Crystal & Space group & System & Method & Remark & Result \\
\hline
KRbCu2C4 & P4/mmm & - & r²SCAN & - & median optical transition energy 4.365 eV \\
CoGe6La & P4/mmm, tetragonal & - & HSE & - & calculated energy gap 0.00 eV \\
Sc3Se2S2 & C2/m & - & PET-OMat-S (machine-learned potential) & - & volume 22.4 Å³/atom \\
BaCoGa6 & P4/mmm, tetragonal & - & SevenNet-0 (machine-learned potential) & - & elastic stiffness coefficient c44 16.93 GPa; Poisson's ratio (Hill) 0.363; aggregate compressional wave velocity VP 3.691 km/s; polycrystalline transverse sound velocity 1.709 km/s; ΘD (elastic) 212.3 K \\
Cr8Sn & I4/mmm, tetragonal & - & r²SCAN & doubtful: it includes the strain energy of another functional's geometry & formation energy per atom 0.65 eV per atom \\
Ir5P5Ta4 & I-4, tetragonal & - & HSE & - & calculated min. direct gap 1.749 eV \\
C6H6S4 & P21, monoclinic & - & HSE06+D3 & - & calculated min. direct gap 2.324 eV \\
C2H2N2S2 & Pbca & at 3 GPa & GW (G0W0 from r²SCAN) & doubtful: the cells may differ in a second way, such as a distortion that only some of them made, so their differences needn't come from the stated change & calculated energy gap 4.63 eV \\
Co4CrGa3 & P4/mmm, tetragonal & - & OFR2 & - & volume 11.3 Å³/atom \\
NpPt & Cmcm & +2% biaxial strain in the (001) plane & optB88-vdW+SOC & - & magnetization M 1.71 μB per atom \\
InLaRb2Te4 & P2/m, monoclinic & - & HSE & doubtful: it includes the strain energy of another functional's geometry & formation energy per atom -1.16 eV per atom \\
Al2Ga5Sb7 & I-4m2, tetragonal & - & HSE & - & volume 29.0 Å³/atom \\
PSe2Sn2 & R-3m, rhombohedral & - & r²SCAN+D3(BJ) & - & DOS within ~0.2 eV of EF 0.237 states/eV per atom \\
CMo2N4Ta3 & P3m1, trigonal & - & GGA-PBEsol & - & minimum optical phonon frequency ω_min at the Γ point (imaginary modes negative) 84.29 cm⁻¹ \\
AgBa2MoO6 & C2/m, monoclinic & - & LDA & doubtful: it includes the strain energy of another functional's geometry & formation energy per atom -2.37 eV per atom \\
trirutile O6Ta2V & - & +2% biaxial strain parallel to (001) & MACE-MPA-0 (machine-learned potential) & not the ground state & strain-induced change in total energy 9.066 meV atom⁻¹; direction-averaged in-plane stress σip (positive for tension) 5.927 GPa \\
GeI3 & R-3, rhombohedral & -3% biaxial strain parallel to (10-10) & PET-OMAD-S+D3(BJ) (machine-learned potential) & - & volume 35.1 Å³/atom \\
Cd4S4SeZn & P1, triclinic & uniaxially strained by -1.5% along [010], zero transverse strain & HSE & - & calculated energy gap 2.14 eV \\
HfO8Ti3 & Immm, orthorhombic & - & PET-MAD-S 1.6 (machine-learned potential) & - & volume 10.9 Å³/atom \\
WNiP & P-62m & - & GGA-PBEsol & - & DOS within ~0.2 eV of EF 0.689 states/eV per atom \\
BaGeNa2SSe3 & Cm, monoclinic & +2% biaxial (001) strain at constant perpendicular cell length & HSE & - & average nearest-neighbour interatomic distance 2.553 Å; shortest Se nearest-neighbour distance 2.362 Å; maximum first-shell bond length around selenium 2.373 Å \\
O3PdSr & P63/mmc, hexagonal & - & GGA-PBEsol & doubtful: the cell is unstable against strain in DFT & elastic stiffness coefficient c11 154.8 GPa; elastic stiffness coefficient c12 58.51 GPa; elastic stiffness coefficient c13 44.85 GPa; elastic stiffness coefficient c33 214.7 GPa; elastic stiffness coefficient c44 -34.57 GPa \\
Cu2GeS2Se & Cc, monoclinic & - & HSE & - & calculated min. direct gap 0.989 eV \\
Ni8Al & I4/mmm & - & EAM (force field) & - & volume 11.4 Å³/atom \\